Calculated properties

formula; system; functional; remark; net Mo deposition per ALD cycle at 400 °C [atoms/nm²]; net Si deposition per ALD cycle at 400 °C [atoms/nm²]
thermal ALD of MoSi2 on Si-terminated hexagonal MoSi2(10-11) from Mo((CH3)3CN)2(N(CH3)2)2, then SiH4; doses: 10 Pa for 2 s then 100 Pa for 10 s, with 5 s purges; a mean-field microkinetic model on RPBE//rev-vdW-DF2 (worse than guessing on published processes); "this model missed its lab check; growth from the precursor alone may be false; the model has no sink for the precursor's carbon, so any that stays limits growth; saturation is unsure, as dense layers rebuild the surface; no growth of MoSi2; that may be false, as this functional puts deposition too far uphill"; 0.00; 0.00